| crystal | case | functional | remark | result |
|---|---|---|---|---|
| Si- and Ce-codoped o-ZrO2 (Pca2₁), Si at 6.25% and Ce at 6.25% of the cation sublattice | fully relaxed Zr28Si2Ce2O64 supercell, one special quasi-random structure | r2SCAN+rVV10 | - | orientationally averaged static dielectric constant, clamped cell 27.9; low-frequency dielectric constant along [100], the long axis, at constant strain 22.8; static dielectric constant along b at fixed strain 28.7; static k value along the polar c axis at fixed strain 32.3 |
| loss of H⁻ from gaseous AlH2(NH2)⁻ to give AlH(NH2) | - | ωB97M-V//ωB97X-D3(BJ) | not checked against measurements; the ion is at best metastable | ΔE of dissociation at 0 K 2.68 eV |
| N_O in amorphous In-Ga-Zn-O (In:Ga:Zn = 1:1:2) | site: O, original first shell: 3 Zn at 1.96/1.97/2.12 Å + 1 In at 2.17 Å | HSE06 (relaxed in HSE06) | a learned potential made the glass; not checked against measurements, and a related check on crystals missed; one site in one model | donor level (+1/0) below E_c 1.68 eV; acceptor level (0/-1) below E_c 0.79 eV; transition level (+1/-1) above E_v 1.21 eV; donor level (+1/0) above E_v 0.77 eV; acceptor level (0/-1) above E_v 1.66 eV |
| wurtzite-structure AlN with 8.33% of its cation sites occupied by Nd | fully relaxed Al44Nd4N48 supercell, one special quasi-random structure | r2SCAN+rVV10 | not checked against measurements | a-axis lattice constant 3.175 Å; c lattice parameter 5.058 Å |
| interstitial W in amorphous TiN | largest interstitial voids as initial sites, relaxed, arithmetic mean over sites | RPBE on r2SCAN geometries | the same calculation in r2SCAN missed its lab check; a learned potential made the glass; the glass settled further at some sites; single hops understate the barrier to diffusion | lowest hopping barrier (single jump) 2.02 eV; transition-state solution energy for the easiest hop, relative to bulk tungsten 3.58 eV |
| the reaction MoOI3* → MoI3* + O* on Si-terminated tetragonal MoSi2(112) | - | rev-vdW-DF2 | this method puts whole depositions too far uphill | ΔE_r (each adsorbed species calculated separately) -0.81 eV |
| reactant-complex minimum on the gas-phase potential energy surface for WCl5 + B(OH)(OSiH3)2 → W(OB(OSiH3)2)Cl4 + HCl | doublet; second reactant: a molecular model of boron's hydroxyl; surface modeled: silica | ωB97M-V//ωB97X-D3(BJ) | not checked against measurements; strong spin-orbit coupling is left out | relative enthalpy at 298 K (vs. separated reactants) -59.3 kJ/mol |
| NF3 on the siloxane-terminated α-quartz SiO2(0001) surface | coverage 0.70 × 10¹⁴ cm⁻², molecular state | ωB97M-V//r2SCAN+rVV10 | not checked against measurements | binding energy to the surface (negative if bound) -0.18 eV |
| the aqueous half-reaction [CeCl(H2O)7]³⁺ + e⁻ ⇌ [CeCl(H2O)7]²⁺ | - | LC-ωPBE-D3(BJ)/SMD//B3LYP-D4 with no outer waters and a literature proton hydration energy | the same calculation in ωB97M-V/SMD missed its lab check; the method's mean absolute error on like measurements is 0.44 V | standard redox potential (vs. SHE) 2.98 V |
| Si(111), with one H on each top Si atom | etch step (*Si)SiH2F + HCl(g) → *SiH + SiH2ClF(g) (HCl breaking the last Si-Si back bond), 1.15 nm² cell | transition-state theory on RPBE//r2SCAN+rVV10 | r2SCAN+rVV10 missed its lab check on barriers | base-10 logarithm of the forward rate per unoccupied site in s⁻¹, from the gas at 1 Torr, 25 °C -23.0; base-10 logarithm of the forward rate per unoccupied site in s⁻¹, from the gas at 1 Torr, 250 °C -12.2; base-10 logarithm of the forward rate per unoccupied site in s⁻¹, from the gas at 1 Torr, 600 °C -6.3 |
| monoclinic HfO2(-111) ALD starting surface with 2.3 terminal hydroxyls and 2.3 bridging hydroxyls (OH) per nm² | reaction OH* + aniline → NHPh* + H2O (surface group's replacement), 1.31 nm² surface cell | r2SCAN+rVV10 | - | difference in zero-point energy between the transition state and the adsorbed state -0.09 eV; ΔE_ZPE of the TS with respect to the separated reactants -0.04 eV; ZPE contribution to the adsorption energy of the precursor state before reaction 0.05 eV; ZPE contribution to the overall reaction energy, with reactants and products both at infinite separation -0.11 eV |
| dissociation of adsorbed CH3CH2OH into adsorbed CH3CH2O and H on Ru(0001) with 1.9 preadsorbed Cp ligands per nm² | surface cell area 1.59 nm² | rev-vdW-DF2 | this method missed its lab check on clean surfaces' barriers | E_a from the adsorbed reactant 0.52 eV; reverse activation energy relative to the separately adsorbed products 1.20 eV |
| amorphous WO3 with 4.1 OH/nm² (model of the native oxide on W) | reaction O-H* + MoO2Cl2 → O-MoO2Cl* + HCl at a full inhibitor layer of butanethiol (bound by BuSH + OH* → C4H9S* + H2O; 4.1 per nm²), less one molecule per cell,, 1.46 nm² supercell | ωB97M-V//r2SCAN+rVV10 | not checked against measurements; one patch of a glass that a learned potential made | ΔE_TS (vs. separated reactants) 0.42 eV; barrier height measured from the adsorbed state 1.31 eV; shift of the transition-state energy by the inhibitor, inhibited less uninhibited surface, each at its best site 0.62 eV; ΔE_rxn (separated reactants → adsorbed products) -1.04 eV; ΔE_r for non-interacting reactants going to non-interacting products -0.67 eV |
| hydroxylated m-ZrO2(-111) slab carrying 4.5 bridging OH per nm² | reaction O-[C5H13O2Si]* + Hf(NMe2)4 → O-Hf(NMe2)3* + [C5H13O2Si]NMe2* (Hf(NMe2)4 = tetrakis(dimethylamido)hafnium) at a full inhibitor layer of trimethoxy(propyl)silane (bound by Si(nPr)(OMe)3 + H* → SiC5H13O2* + CH4O; 2.3 per nm²), less one molecule per cell,, at a gas pressure of 10 Pa, in a 1.33 nm² simulation cell | transition-state theory on ωB97M-V//r2SCAN+rVV10 | not checked against measurements; from a constrained structure, not a true saddle; the product can fall back, so it assumes a further step that takes 1 s; the true top may be higher; with estimated vibrations | lg(r_net / s⁻¹) per site, competing pathways excluded, T = 150 °C -27.7; lg(r_net / s⁻¹) per site, competing pathways excluded, T = 250 °C -22.4; lg(r_net / s⁻¹) per site, competing pathways excluded, T = 350 °C -18.8 |
| cubic In2O3 | oxygen-oxygen pair (O_{i}–O_{i}), charge -2, atom: O with 4 In at 2.13 to 2.16 Å and 6 O at 2.55 to 2.64 Å, part of the defect | DFT (r2SCAN) | - | net Bader charge on O in the ground state -1.27 e; Δq_Bader(O) relative to the pristine bulk 0.02 e |
| H3PO4-assisted hydrolysis of the Ge–Ge bond in the germanium cluster model Ge(GeH3)(OH)2-GeH3 in aqueous solution | 3 extra explicit H2O, [etchant] = 1 M, direct route, no adduct | LC-ωPBE-D3(BJ)/SMD//B3LYP-D4 | this method missed its lab check; the change with temperature is unreliable; ωB97M-V's barriers for Ge and SiGe are far above those from measured etch rates | per-bond log10 TST rate (rate in s⁻¹) for 1 M etchant at T = 80 °C -11.3; per-bond log10 TST rate (rate in s⁻¹) for 1 M etchant at T = 160 °C -8.9 |